Simulation summary

Compound; Space group; System; Functional; Remark; Result
ZnMgSrGe2; I-4m2; (100)-oriented surface, 6.6 Å film; DFT (r2SCAN); -; "average nearest-neighbour interatomic distance 2.714 Å; geometric slab thickness excluding atomic radii 4.961 Å; shortest nearest-neighbor distance 2.479 Å"
CuAgLa; -; slab cut parallel to the (110) plane, about 8 Å thick (on the ordered crystal's own axes), with Lu for the outermost La; DFT-PBEsol; -; "average nearest-neighbour interatomic distance 2.633 Å; thickness excluding van der Waals radii 6.095 Å; nearest-neighbour separation between a substitutional atom and the host film 2.725 Å"
Al2ZnAu2; Pmmn; (100)-oriented surface, 10.7 Å film; DFT (r2SCAN); -; "average nearest-neighbour interatomic distance 2.575 Å; geometric slab thickness excluding atomic radii 9.038 Å; shortest nearest-neighbor distance 2.531 Å"
MgIrGe; P4/nmm; (100) surface, 10.2 Å film; DFT (r2SCAN); -; "average nearest-neighbour interatomic distance 2.527 Å; geometric slab thickness excluding atomic radii 9.121 Å; shortest nearest-neighbor distance 2.390 Å"
AgRu2Y4; -; slab cut parallel to the (0001) plane, about 8 Å thick (on the ordered crystal's own axes), with La for the outermost Y; DFT-PBEsol; -; "average nearest-neighbour interatomic distance 2.972 Å; thickness excluding van der Waals radii 6.310 Å; nearest-neighbour separation between a substitutional atom and the host film 3.051 Å"
PdSr3Ba; I4mm; (100)-oriented surface, 12.1 Å film; DFT (r2SCAN); -; "average nearest-neighbour interatomic distance 3.009 Å; geometric slab thickness excluding atomic radii 9.657 Å; shortest nearest-neighbor distance 2.969 Å"
Heusler SnCo2Ti; Fm-3m; (110)-oriented surface, 4.2 Å film; DFT-PBEsol; -; "average nearest-neighbour interatomic distance 2.342 Å; geometric slab thickness excluding atomic radii 2.663 Å; shortest nearest-neighbor distance 2.257 Å"
ZnMgSe2; Pmc21; (010)-oriented surface, 21.3 Å film; hybrid DFT (HSE06); -; "average nearest-neighbour interatomic distance 2.488 Å; geometric slab thickness excluding atomic radii 19.41 Å; shortest nearest-neighbor distance 2.459 Å"
Rh6VTi5; Immm; (001)-oriented surface, 18.1 Å film; DFT (r2SCAN); -; "average nearest-neighbour interatomic distance 2.574 Å; geometric slab thickness excluding atomic radii 16.62 Å; shortest nearest-neighbor distance 2.474 Å"
Ni2Co7; P-31m; (11-20)-oriented surface, 8.5 Å film; DFT (r2SCAN); -; "average nearest-neighbour interatomic distance 2.397 Å; geometric slab thickness excluding atomic radii 7.595 Å; shortest nearest-neighbor distance 2.365 Å"
Cd2MgSSe2; Cmc21; (100)-oriented surface, 18.9 Å film; hybrid DFT (HSE06); -; "average nearest-neighbour interatomic distance 2.534 Å; geometric slab thickness excluding atomic radii 17.18 Å; shortest nearest-neighbor distance 2.452 Å"
Ga2ZnMgSr; I-4m2; (100)-oriented surface, 8.7 Å film; DFT (r2SCAN); -; "average nearest-neighbour interatomic distance 2.719 Å; geometric slab thickness excluding atomic radii 6.823 Å; shortest nearest-neighbor distance 2.491 Å"
indium; P63/m; (0001)-oriented surface, 9.8 Å film; DFT-PBEsol; -; "average nearest-neighbour interatomic distance 3.142 Å; geometric slab thickness excluding atomic radii 7.499 Å; shortest nearest-neighbor distance 3.088 Å"
MgCd3Zn2S6; -; (10-10) film, about 12 Å thick ({11-20} on the underlying hexagonal axes), with O for the outermost S; DFT-PBEsol; -; "average nearest-neighbour interatomic distance 2.243 Å; thickness excluding van der Waals radii 10.04 Å; nearest-neighbour separation between a substitutional atom and the host film 1.853 Å"
V3Ru2Fe2; R-3m; (0001) surface, 11.8 Å film; DFT (r2SCAN); doubtful; "average nearest-neighbour interatomic distance 2.485 Å; geometric slab thickness excluding atomic radii 10.86 Å; shortest nearest-neighbor distance 2.369 Å"
Sn6PdBa2; P-3m1; (10-10)-oriented surface, 5.9 Å film; DFT (r2SCAN); -; "average nearest-neighbour interatomic distance 2.934 Å; geometric slab thickness excluding atomic radii 4.054 Å; shortest nearest-neighbor distance 2.747 Å"
Sn2PbS3; P-3m1; (11-20)-oriented surface, 8.2 Å film; DFT-PBEsol; -; "average nearest-neighbour interatomic distance 2.642 Å; geometric slab thickness excluding atomic radii 6.474 Å; shortest nearest-neighbor distance 2.614 Å"
Zr3Y; P63/mmc; (0001)-oriented surface, 5.2 Å film; DFT (r2SCAN); -; "average nearest-neighbour interatomic distance 3.008 Å; geometric slab thickness excluding atomic radii 3.520 Å; shortest nearest-neighbor distance 2.913 Å"
CoTaZrSi2; I-4m2; (100)-oriented surface, 3.8 Å film; DFT-PBEsol; -; "average nearest-neighbour interatomic distance 2.459 Å; geometric slab thickness excluding atomic radii 3.019 Å; shortest nearest-neighbor distance 2.360 Å"
In5P4As; I-4; (100) surface, 4.7 Å film; DFT (r2SCAN); -; "average nearest-neighbour interatomic distance 2.480 Å; geometric slab thickness excluding atomic radii 3.928 Å; shortest nearest-neighbor distance 2.082 Å"
Fe4ZrHf3; P4/mmm; (110)-oriented surface, 8.8 Å film; DFT (r2SCAN); -; "average nearest-neighbour interatomic distance 2.691 Å; geometric slab thickness excluding atomic radii 6.990 Å; shortest nearest-neighbor distance 2.680 Å"
M-type GdTaO4; C2/c; (010) surface, 5.5 Å film; DFT-PBEsol; -; "average nearest-neighbour interatomic distance 1.914 Å; geometric slab thickness excluding atomic radii 4.666 Å; shortest nearest-neighbor distance 1.845 Å"
AgCaSr; I4mm; (100)-oriented surface, 9.5 Å film; DFT (r2SCAN); -; "average nearest-neighbour interatomic distance 3.180 Å; geometric slab thickness excluding atomic radii 7.780 Å; shortest nearest-neighbor distance 3.041 Å"
InPdPtY; -; slab cut parallel to the (110) plane, about 12 Å thick, with Cd for the outermost In; DFT-PBEsol; -; "average nearest-neighbour interatomic distance 2.816 Å; thickness excluding van der Waals radii 9.601 Å; nearest-neighbour separation between a substitutional atom and the host film 2.848 Å"